First-principles data

With r²SCAN+rVV10, we obtain for Ce₂TlS₆ (Immm) a Ce-site μ_spin magnitude (incl. SOC) of 0.52 μ_B and a total spin mag. moment incl. SO coupling of 0.97 μB per formula unit. Calculations on NaNpO2(OH)2 (P212121) with r²SCAN+U yield a Np-site μ_spin magnitude (incl. SOC) of 1.51 μ_B and a total spin mag. moment incl. SO coupling of 1.87 μB per formula unit. Calculations on UY₂Cs₃Se₆ (C2/m) with r²SCAN+rVV10 yield a U-site μ_spin magnitude (incl. SOC) of 2.56 μ_B. Calculations on ReTlLi₂Br₈ (P1̄) with r²SCAN+rVV10 yield a Tl-site μ_spin magnitude (incl. SOC) of 0.16 μ_B and a Re-site μ_spin magnitude (incl. SOC) of 1.65 μ_B. Calculations on Pu₂InRbBr₈ (P2/m) with r²SCAN+rVV10 yield a Pu-site μ_spin magnitude (incl. SOC) of 4.61 μ_B. With r²SCAN+U, we obtain for VPaFe₂O₈ (I4̄m2) a Fe-site μ_spin magnitude (incl. SOC) of 3.71 μ_B. With r²SCAN, we obtain for Li2UTi2S6 (C2/m) a U-site μ_spin magnitude (incl. SOC) of 1.73 μ_B, a Ti-site μ_spin magnitude (incl. SOC) of 0.75 μ_B and a total spin mag. moment incl. SO coupling of 3.89 μB per formula unit. Calculations on A15 Ti₃Sb with r²SCAN yield a Ti-site μ_spin magnitude (incl. SOC) of 0.58 μ_B and a total spin mag. moment incl. SO coupling of 2.53 μB per formula unit. Calculations on KTl2NpCl8 (P2/m) with r²SCAN+rVV10 yield a Np-site μ_spin magnitude (incl. SOC) of 2.65 μ_B and a total spin mag. moment incl. SO coupling of 1.88 μB per formula unit. With r²SCAN, we obtain for Fe₃TaB₂ (P6/mmm) a Fe-site μ_spin magnitude (incl. SOC) of 1.84 μ_B. With r²SCAN, we obtain for HgNaRb₂F₆ (I4/m) a Hg-site μ_spin magnitude (incl. SOC) of 0.35 μ_B and a total spin mag. moment incl. SO coupling of 0.99 μB per formula unit. With r²SCAN, we obtain for Sr2Ag2IrO6 (C2/m) an Ir-site μ_spin magnitude (incl. SOC) of 1.01 μ_B. Calculations on Sr2PdPuO6 (R-3) with r²SCAN yield a Pd-site μ_spin magnitude (incl. SOC) of 0.19 μ_B, a Pu-site μ_spin magnitude (incl. SOC) of 3.14 μ_B and a total spin mag. moment incl. SO coupling of 3.82 μB per formula unit. With r²SCAN+U+rVV10, we obtain for MnTlBr₂Cl (P4/mmm) a Mn-site μ_spin magnitude (incl. SOC) of 4.39 μ_B. With r²SCAN, we obtain for PaOS (P4/nmm) a Pa-site μ_spin magnitude (incl. SOC) of 0.50 μ_B. With r²SCAN, we obtain for LuFe6Sn6 (P6/mmm) a Fe-site μ_spin magnitude (incl. SOC) of 2.71 μ_B.